DFT results

Crystal & Space group & Functional & Bulk modulus [GPa] \\
\hline
Li2Sr2PBi & P-6m2 & PBEsol & 38 \\
Pt5Al & No. 123 & PBEsol & 258 \\
CaYSn2 & No. 123 & PBEsol & 54 \\
CoNi2Ga & No. 123 & PBEsol & 207 \\